formula, space group, system, theory, remark, result, expt.
wurtzite GaP, P63mc, "(10-10) surface, 13.4 Å film", rSCAN, -, EA 3.92 eV, "GaP (cubic, F-43m): electron affinity = 3.8 eV"
InAl2N3, Cmc21, "(110) surface, slab thickness = 14.7 Å", DFT (r2SCAN), -, calculated Eg (direct) 2.115 eV, -
MoSeTe, P-6m2, "Bi-for-Te substitution, 1 out of 8", rVV10, "doubtful: the moment doesn't fit the electron count, so bands are partly filled on this k-mesh", net μ_spin per cell 0.750 μB; largest atomic spin magnetic moment 0.095 μB, -
rock-salt MnO, Fm-3m, -, DFT (PBEsol), not the ground state, total magnetic moment per atom 2.37 μB/atom, -
Cu2ZnTiSe4, C2, -, DFT (PBE), -, V/N 22.9 Å³/atom, -
Ca3SnH2, Cmcm, "(110) surface, slab thickness = 13.8 Å", DFT (r2SCAN), doubtful: it includes the strain energy of another functional's geometry, γ_surf 0.91 J/m^2, -
Cu5Ag3, I4/mmm, -, DFT (r2SCAN), -, calculated band gap 0.00 eV, -
Bi2ScSbS3Te3, Cm, -, r2SCAN+rVV10, doubtful, electron band mass 0.56 mₑ, -
NbTi3O8, Cmmm, "neutral interstitial H, pure-element reservoirs, 24-atom supercell", DFT (r2SCAN), -, formation energy 0.76 eV, -
AlCo3, Pm-3m, -, PET-OMat-S (machine-learned potential), -, shear modulus (VRH average) 43.21 GPa; E_Hill 119.6 GPa; mixing energy relative to Al and Co in the Fm-3m structure -194.0 meV/atom; VRH Poisson's ratio 0.384, -
VWMoSi6, Fmm2, "neutral Si vacancy (next to 1 Mo, 5 Si, 3 V and 1 W), calculated in a cell of 27 atoms", DFT (PBE), "doubtful: the average over energy may be far from the value at the Fermi level itself, and can even change the other way", mean density of states in a window of roughly ±0.4 eV centred on EF 0.463 states/eV per atom, -
GeBiSbTe3Se, -, isolated sheet, LAK, -, calculated band gap 1.03 eV, -
Hf3Si3N8, R3, "neutral N vacancy (next to 1 Si), pure-element reservoirs, 28-atom supercell", WC, doubtful: it includes the strain energy of another functional's geometry, formation energy 3.91 eV, -
NaCdSb, Pnma, "(010) surface, slab thickness = 11.8 Å", DFT-LDA, doubtful: it includes the strain energy of another functional's geometry, γ_surf 0.49 J/m^2, -
CaGa2C2, P2/m, "(110) surface, slab thickness = 7.7 Å", DFT (PBEsol), -, E_vac − EF 3.50 eV, -
dhcp Al, -, "neutral lattice vacancy (site 2 of 2), calculated in a cell of 48 atoms", DFT (PBEsol), -, mean outward displacement of first-shell atoms from the defect site -0.049 Å; largest host-atom relaxation distance 0.061 Å, -
RuPdZnPb, P4mm, "(110) surface, slab thickness = 4.6 Å", r2SCAN+SOC, -, calculated band gap 0.00 eV, -
SnGe2SeTe2, P3m1, "(11-20) surface, slab thickness = 8.5 Å", DFT (PBEsol), -, calculated Eg (direct) 0.880 eV, -
Ta4N5, I4/m, "neutral N vacancy (5-fold site), 36-atom cell", DFT (r2SCAN), -, mean outward displacement of first-shell atoms from the defect site -0.044 Å; largest host-atom relaxation distance 0.176 Å, -
Sn2S3Te, Ima2, -, PBE+D3, -, calculated HOMO-LUMO energy gap ΔEHL 0.050 eV, -
geikielite (MgTiO3), -, "(11-20) surface, slab thickness = 7.6 Å", DFT (PBEsol), -, EA 4.02 eV, -
ScGaO3, C2/m, -, LAK, -, calculated largest energy gap near the Fermi level 4.394 eV; calculated HOMO-LUMO energy gap ΔEHL 4.394 eV, -
wolframite-type ScTaO4, -, "neutral O vacancy (next to 2 Sc and 1 Ta), pure-element reservoirs, 24-atom supercell", MACE-MPA-0 (machine-learned potential), -, formation energy 6.47 eV, -
Co3Ni2Si10, C2/m, "Fe-for-Co substitution (site 2 of 2), 1 out of 6", DFT (r2SCAN), -, mean density of states in a window of roughly ±0.4 eV centred on EF 0.237 states/eV per atom, -